formula & case & theory & remark & final-state (screening) part of the O 1s shift (relative to the substrate's own line) [eV] \\
\hline
(0001)-oriented wurtzite-phase ZnO, surface-hydroxylated to 5.6 bridging OH groups/nm² & surface O atom (bonded to H and Zn, and to Hf of the adsorbate; donating an H bond to O; 0.5 Å above the adsorbate-free surface's top heavy atom; one of 2 alike) beside intact adsorbed Hf(NMe2)4, coverage 0.92 × 10¹⁴ cm⁻² & r²SCAN ΔSCF on r²SCAN+rVV10 geometries & its lab check passed, but had no case like this; the slab has an unscreened polarization field; a bond of the surface opens & 0.90 \\